Calculated properties

Task: estimate the r²SCAN result for a Zn atom (bonded to 4 O and 1 H; to 4 O without the defect; 2.01 Å from the defect) at interstitial H (charge -1; as H on metal; nearest metals In at 1.8 Å, Zn at 2.0 Å, Zn at 2.4 Å, Zn at 2.5 Å and In at 3.2 Å) in InGaZnO4 (amorphous, low density, 5.24 g/cm³) (remark: not checked against measurements; a learned potential made the glass; usually not the lowest form at this charge; without the cell's charged background, about 0.2 eV higher per unit of positive charge; with the core hole its sign may differ).
Answer: initial-state ΔBE(Zn 1s) vs. the Zn mean in the defect-free film -0.09 eV and initial-state chemical shift of the Zn 1s XPS binding energy from the same atom's defect-free value -0.20 eV